## Ti₂Se (P6₃/mmc), under biaxial strain of -2.4% in the (0001) plane
LAK results
density of states within about 0.2 eV of the Fermi level: 0.553 states/eV per atom
energy relative to the unstrained cell: 11.64 meV/atom
mean in-plane stress, positive in tension: -4.831 GPa

## TiSiC2 (R3m)
r2SCAN results
lowest optical phonon at the zone centre (negative if imaginary): 78.76 cm⁻¹
mean electronic relative permittivity: 12.05
long-wavelength refractive index (mean over directions): 3.471

## ZnGaNO (Pmc21), on the lattice of ZnAlNO
revPBE0 results
theoretical smallest direct gap: 3.677 eV

## 1T-PtS₂ (P-3m1), +1.12% shear, axes [1-100] and [0001]
r²SCAN+D3(BJ) results
energy relative to the unstrained cell: 0.188 meV/atom
shear stress: 0.287 GPa

## K2RbScI6 (R3)
optPBE-vdW results
theoretical band gap: 2.64 eV

## Mg₂LaZn₂ (I4/mmm)
SevenNet-l3i5 (machine-learned potential) results
elastic constant C44: 18.61 GPa
Poisson's ratio (Hill average): 0.360
longitudinal speed of sound in a polycrystal: 3.784 km/s
transverse speed of sound in a polycrystal: 1.768 km/s
elastic Debye temperature: 208.6 K

## YInS₃ (Cm)
r²SCAN+D3(BJ) results
lattice constant a: 6.935 Å
lattice constant b: 4.005 Å
lattice constant c: 9.117 Å
density: 3.933 g/cm³
mean distance to the nearest neighbour: 2.525 Å
mean distance from S to its nearest neighbour: 2.523 Å

## LaAuO2 (P63/mmc)
r2SCAN results
density: 7.875 g/cm³
mean distance to the nearest neighbour: 2.112 Å
lattice constant a: 3.882 Å
lattice constant c: 11.89 Å
mean distance from the Au site to its 2 nearest neighbours: 2.001 Å

## Cd₂HgTe₃ (Imm2)
Stillinger-Weber (force field) results
volume: 33.9 Å³ per atom

## CdPb₃SSeTe₂ (Cm)
PBEsol results
transverse speed of sound in a polycrystal: 1.597 km/s
elastic Debye temperature: 169.5 K

## Ba₂SrH₃O₃Br₃ (R3), -1% strain applied along the [11-20] axis
PBEsol results
volume: 20.4 Å³ per atom

## Sr2ZrTiO6 (C2/m), +1.6% biaxial strain in the (001) plane, other dimensions held
r2SCAN results
mean distance to the nearest neighbour: 2.114 Å
shortest distance from Sr to its first shell of neighbours: 2.572 Å
longest distance from Sr to its first shell of neighbours: 2.701 Å

## ZrTi3Se8 (Cm)
PBEsol results
density: 5.855 g/cm³
mean distance to the nearest neighbour: 2.577 Å
lattice constant a: 10.36 Å
lattice constant b: 7.458 Å
lattice constant c: 7.094 Å
β of the conventional cell: 116.2 °

## Ga3AlPAs3 (Pmm2), -0.75% uniaxial strain along [010]
r²SCAN+D3(BJ) results
mean electronic relative permittivity: 10.09
long-wavelength refractive index (mean over directions): 3.176

## defect chalcopyrite ZnIn₂Te₄
LDA results
energy of formation: -0.32 eV per atom

## ZrPdSn (P6₃/mmc)
r2SCAN results
density: 9.066 g/cm³
mean distance to the nearest neighbour: 2.820 Å
lattice constant a: 4.678 Å
lattice constant c: 6.114 Å
shortest distance from Pd to another atom: 2.701 Å
experimental value: ZrPdSn (AgAsMg type, F-43m): density 8.32 g/cm³ (powder, X-ray density)